crystal  symmetry  method  formation energy [eV/atom]
monoclinic BiP2O6F  P2_1  r2SCAN+rVV10  -2.22
ZrO(CO3)  P-1  r2SCAN+rVV10  -2.52